[harmonic transition-state theory on r2SCAN+rVV10//rev-vdW-DF2] CCHCHCHCC* dissociation into CCHCHCHC* and C* on Si-terminated TiSi(210), cell axes b < c < a (remark: the same calculation in rev-vdW-DF2 missed its lab check on barriers; the surface itself rearranges): log10 of the reverse rate constant in s⁻¹ at 300 °C, per site at unit coverages = 8.3
[LAK on r2SCAN geometries] amorphous In-Ga-O with In:Ga = 2:1, O atom (bonded to 3 In and 1 Ga; 2.96 Å from the defect) at interstitial H (charge +1; as a hydroxyl; nearest metals In at 2.5 Å, In at 2.6 Å, In at 2.8 Å, Ga at 2.9 Å and In at 3.0 Å) (remark: such values missed their lab check; a learned potential made the glass; includes a lasting rearrangement of the glass): ¹⁷O quadrupolar coupling constant C_Q = -2.12 MHz
[DFT-r2SCAN] polar orthorhombic ZrO2 (space group Pca2_1) with 3.12% of the cations replaced by Si and 3.12% by Ce, stress-free, one quasi-random Zr30SiCeO64 cell, single domain, axis 1 the long one and 3 along the polarization as counted from fluorite (remark: not checked against measurements; uncertain, as one strain is very soft): piezoelectric tensor component d33 = -2.5 pm/V, piezoelectric tensor component d31 = -5.3 pm/V, piezoelectric tensor component d32 = -3.3 pm/V, piezoelectric tensor component d15 = -6.7 pm/V, piezoelectric tensor component d24 = 13.4 pm/V
[HISS] a Si dangling bond (backed by two Si and one O) with added O near the interface of HfO2 on Si(001), 0.6 Å into the Si from interface 2, the lower (001) face of Si against HfO2 (remark: one site in one model; the site was built around H, so may be tight; a lower structure may be missing; the passivant also bonds to other atoms; not checked against measurements): passivation energy E_pass vs. molecular O2 (E_F = E_v + E_g/2 of Si, exothermic if negative) = -4.52 eV, passivation reaction energy (negative if exothermic) from H2O, releasing H2, Fermi level at mid-gap of Si = -1.76 eV
[r2SCAN+rVV10] beta-ZrF4 (-111), reaction ZrBr4* → Zr vacancy + ZrBr4(g) at a top Zr atom (originally bonded to 6 F), 1.80 nm² cell (remark: not checked against measurements; a state may be metastable): energy cost of releasing the etch product from the surface into the gas phase = 1.26 eV
[DFT-HSE06] Ga-site vacancy close to the Al2SiO5/GaN(0001) interface, 1.5 Å into the GaN from interface 2, the N face, (000-1), of GaN against Al2SiO5, at a site bonded to 4 N (remark: one site in one model; the defect moves or rebonds away from this site; this method missed its lab check): energy of the +2/+1 transition level relative to the valence-band edge of GaN = 1.84 eV, (+2/+1) charge transition level below the CBM of GaN = 1.37 eV, +2/+1 trap level above the valence band edge of amorphous Al2SiO5 = 2.79 eV, E_c − E(+2/+1), amorphous Al2SiO5 = 2.92 eV, energy of the +1/-1 transition level relative to the valence-band edge of GaN = 1.87 eV, (+1/-1) charge transition level below the CBM of GaN = 1.35 eV
[DFT-r2SCAN] amorphous Ga-Zn oxide (Ga:Zn = 2:1), Zn atom (with a share of the trapped electrons; neighbours O at 1.91 and 1.96 Å; nearest metal Ga at 2.32 Å; 1.83 Å from the defect) at an O vacancy holding one H (charge -1; as H on metal; the missing O was bonded to 2 Ga and 1 Zn; nearest metals Ga at 1.4 Å, Zn at 1.8 Å, Ga at 2.2 Å, Ga at 3.1 Å and Ga at 3.2 Å) (remark: a learned potential made the glass; metals trap two of the electrons): sphere-projected s population difference for the same atom (defective minus defect-free) = 0.15
[r2SCAN+rVV10] AlN (wurtzite), Y content 25% of all cation sites, Y in alternate (0001) layers only, stress-free, Al36Y12N48 cell, lowest unconstrained path found for polarization reversal in 48 formula units (remark: not checked against measurements): ferroelectric switching barrier = 61.8 meV per formula unit
[HSE06 ΔSCF on r2SCAN+rVV10 geometries] Si0.5Ge0.5(100) with Si–OH and Ge–H on every dimer, alternating sides along the dimer row, Si atom (in SiH3; bonded to 3 H, and to Si of the surface) of reacted Si2H6 (split into SiH3 (on Si) and H4OSi (with OH from the slab, with no bond to the surface)), coverage 0.82 per nm² (remark: not checked against measurements; one random arrangement of the alloy; other products may be lower): chemical shift ΔE_b of the silicon 2p3/2 binding energy relative to silicon bonded to 3 hydrogen atoms and to silicon in Si2H6 vapour = -2.06 eV
[DFT-r2SCAN] amorphous Ga-Zn oxide (Ga:Zn = 1:5), O atom (bonded to 1 Ga and 2 Zn; 2.82 Å from the defect) at an O vacancy holding two H (charge 0; as two H on metals; the missing O was bonded to 1 Ga and 3 Zn; nearest metals Zn at 1.6 Å, Ga at 2.0 Å, Zn at 2.2 Å, Zn at 2.3 Å and Ga at 3.3 Å) (remark: such values missed their lab check; a learned potential made the glass): ¹⁷O quadrupolar coupling constant C_Q = 4.83 MHz, electric field gradient asymmetry parameter = 0.38
[HSE06 ΔSCF on r2SCAN geometries] zinc-blende GaP (F-43m), Mg on Ga's site next to a vacancy of P, charge -2, atom: Mg with 3 P at 2.52 to 2.62 Å and 1 Ga at 2.87 Å, part of the defect (remark: such values missed their lab check, which had only other elements; one k-point can split like atoms by about 0.3 eV; the frozen core may make Mg's shifts 10 to 20% too large): Mg 2p BE shift referenced to the magnesium-on-gallium defect with charge -1 = 0.51 eV
[r2SCAN+rVV10] (0001) face of ruthenium with 25% of its hcp hollows filled by oxygen in a 2×2 superstructure, C atom (in C6H8Ru; bonded to H, 2 C and Ru; one of 4 alike) of reacted (benzene)(1,3-cyclohexadiene)ruthenium (split into C6H8Ru (on O and Ru) and C6H6 (with no bond to the surface)), coverage 0.99 per nm² (remark: other products may be lower): internuclear distance of the carbon-hydrogen bond = 1.09 Å, smallest bond length d(C–C) = 1.42 Å, longest C–C bond = 1.51 Å, internuclear distance of the carbon-ruthenium bond = 2.15 Å, height z (z = 0 at the top heavy atom of the adsorbate-free surface) = 2.8 Å
[DFT-HSE06] cubic Y2O3, O-site Cl, charge 0, spin 1/2, about C1 symmetry, nucleus: Y with 6 O at 2.23 to 2.37 Å, 3.54 Å from the atom with the most spin (remark: hardly checked against measurements for such a metal; the orbital term is left out, and may be large; the isotropic part lacks core polarization): isotropic HFCC of ⁸⁹Y = -25.2 MHz, anisotropic ⁸⁹Y hyperfine parameter b (A∥ = a + 2b) = -3.18 MHz
[HISS] m-HfO2, Mg-H pair (Mg_Hf–H_i), net spin 1 μB at charge -2 and 0 μB at charge -3, in a metastable form at charge -2 (remark: one charge is never the lowest (negative U); the pair isn't bound at some charges): configuration coordinate displacement ΔQ for the -2/-3 transition = 4.87 amu^½ Å, maximum ionic displacement between the -2 and -3 charge states = 0.98 Å
[DFT-HSE06] Al2SbAs (P-4m2), Si on Sb's site, an ordered alloy, with the pure elements as reservoirs (remark: not checked against measurements): defect formation energy E^f for a mid-gap Fermi level = 1.05 eV, equilibrium charge state for a mid-gap Fermi level = -1 e, formation energy at the VBM for charge state 0 = 1.49 eV, formation energy at the VBM for charge state -1 = 1.73 eV
[DFT-HSE06] C (Fd-3m), Na on C's site, charge 0, spin 3/2, about Td symmetry, nucleus: C with 3 C at 1.48 Å and 1 Na at 1.90 Å, with the most spin, mean of 4 alike: smallest-magnitude principal value of the ¹³C hyperfine tensor = 6.68 MHz, ¹³C hyperfine tensor eigenvalue with the second-largest absolute value = 6.68 MHz, A(¹³C) principal value (largest in magnitude) = 72.1 MHz, core spin-polarisation contribution to the ¹³C Fermi contact term = -25.9 MHz
[HSE06 ΔSCF on r2SCAN+rVV10 geometries] a-Al2O3 (7.2 OH/nm²), Mo atom (in a molecule with no bond to the surface; bonded to 12 C) of intact adsorbed Mo(C6H6)2, coverage 0.90 per nm² (remark: its lab check passed, but had no case like this; one small patch, and a learned potential made the glass; the surface is metastable, as it has a lower form; its calibration, in a metal, may not carry over; less sure for a transition metal in a compound): E_B(Mo 3d5/2) (adsorbate-free surface E_vac = 0, calibrated to one experimental line) = 231.99 eV
[PBEsol at r2SCAN's lattice] 4H-SiC, Si on the C site paired with Si-site vanadium, 4H polytype, charge +3, Cs symmetry, local vibrational mode: the 3rd highest of 4, mostly of atoms other than the defect's Si, in a phonon gap (remark: its lab check passed, but had no case like this): harmonic vibrational wavenumber = 682 cm-1
[DFT-r2SCAN] NiSi2 (#225), Si-site vanadium: net Bader charge of vanadium = 1.05 e, atomic magnetic moment of vanadium = 2.00 μ_B, relaxation volume ΔV_rel = 0.6 Å3, nearest V–Ni separation = 2.46 Å, nearest V–Si separation = 2.64 Å
[DFT-r2SCAN] W_Cu at the (112)[1-10] symmetric tilt grain boundary in θ-CuAl2, substituting on the most open Cu site, one solute atom per 0.83 nm² (remark: not checked against measurements): E_seg relative to a substitutional site in bulk CuAl2 (negative if bound) = -0.95 eV
[PBEsol on r2SCAN geometries] Ta2N (#162), chromium impurity atoms dissolved, rich limits set by the pure elements or spontaneous vacancies, ignoring other compounds (remark: not checked against measurements): equilibrium interstitial diffusion activation energy Q in the Ta-rich limit, measured from its lowest-energy site = 5.55 eV, equilibrium interstitial diffusion activation energy Q in the N-rich limit, measured from its lowest-energy site = 7.14 eV
[r2SCAN+rVV10] β-Si3N4(0001) functionalized with NH2 at 6.0/nm² and NH at 6.0/nm², band of the wag of NH2 bonded to Hf and Si (mixed with the twist of NH2 bonded to Hf and Si; the 2nd highest in wavenumber of 4 such; one mode per cell) at the reacting site after the step N-H* + HfBr4 → N-HfBr3* + HBr, 1.5 nm² cell (remark: not checked against measurements; the product may have lower forms): infrared intensity I_⊥ (per cell, field perpendicular to the surface plane) = 1.5 km/mol
[rev-vdW-DF2] AlH2(CH2CHCH2) adsorbed on the Al-terminated Ni2Al3(10-11) surface: longest intra-adsorbate Al-H bond length = 1.74 Å
[HISS] an O vacancy near the interface of HfO2/SiO2 on Si0.75Ge0.25(001) strained to Si, 2.6 Å into the amorphous SiO2 from interface 1, the upper (001) face of Si0.75Ge0.25 against SiO2, total charge 0, reaction: among the atoms of Si-Si + H2O, a step that breaks Si-H and O-H and forms Si-H and O-H (remark: one path at one site in one model; not checked against measurements): ΔE = E_final − E_initial = -0.01 eV